First-principles data

amorphous phase of InGaZnO₄ (3 K/ps quench), O atom (bonded to 1 In, 1 Ga and 1 Zn; 3.27 Å from the defect) (the lower in coupling of 2 such) at an O vacancy (charge 0; the missing O was bonded to 1 In, 1 Ga and 2 Zn; nearest metals Zn at 1.4 Å, Zn at 1.7 Å, In at 2.3 Å, Ga at 2.7 Å and Ga at 3.1 Å) by LAK on r2SCAN geometries (remark: such values missed their lab check; a learned potential made the glass; includes a lasting rearrangement of the glass) => quadrupole coupling C_Q of ¹⁷O 2.88 MHz
amorphous In-Ga-O with In:Ga = 3:1, O atom (bonded to 4 In at 2.09 to 2.24 Å), undefected host, quenched structure no. 2 by LAK on r2SCAN geometries (remark: such values missed their lab check; a learned potential made the glass) => quadrupole coupling C_Q of ¹⁷O 2.76 MHz